Calculated properties

formula	space group	system	theory	result	lab value
Rb2AlH3	P63mc	-	r2SCAN	formation energy -0.21 eV/atom	-
orthorhombic Cs₂N₅(N₃)	#44	-	HSE06	magnetic moment 0.00 μB/atom	-
orthorhombic Sc₃B₂N₄	#71	-	r2SCAN	theoretical band gap 0.00 eV	-
monoclinic Co₃(C₂O₄)(SeO₃)₂	#12	-	r2SCAN+U	largest atomic moment 2.62 μB; magnetisation 0.00 T; lead of parallel spins over the best other order -11 meV per magnetic atom	-
Tl2SiS3	C2/m	-	r2SCANh	formation energy -0.71 eV/atom	-
tetragonal KCoS₂	#119	-	r2SCAN	formation energy -0.76 eV/atom	-
cubic Cs₂NaFeF₆	#225	-	r2SCAN	magnetisation μ0M in r2SCAN 0.00 T	-
orthorhombic VSi	#62	spin polarization neglected	r2SCAN	density 4.73 g/cm³; cohesive energy 4.89 eV/atom; states at Fermi level 0.81 per eV per atom	-
RuTcI6	P-31m	-	r2SCAN+rVV10	formation energy -0.18 eV/atom	-
ReTcTe4	P-1	-	HSE06	theoretical least direct gap 0.99 eV	-
monoclinic LuAlO₃	#15	-	HSE06	theoretical band gap 5.92 eV	-
RbCu4Cl5	I-4	-	HSE06	theoretical band gap 2.73 eV	-
tetragonal NiPd₂F₆	#136	-	r2SCAN+U	largest altermagnetic splitting 0.22 eV; mean altermagnetic splitting 0.037 eV; lead of the best altermagnetic order over the best other 10.5 meV per magnetic atom	-
monoclinic RbSn₂F₅	#11	-	r2SCAN+rVV10	volume 18.5 Å³/atom	-
tetragonal K₂PtI₆	#128	-	r2SCAN+rVV10	density 5.16 g/cm³; energy above competing phases -31 meV/atom; cohesive energy 2.73 eV/atom	K2PtI6 (Fm-3m): density = 4.963 g/cm³ (298 K)
orthorhombic NaB₂F₇	#18	-	PBE	magnetic moment 0.00 μB/atom	-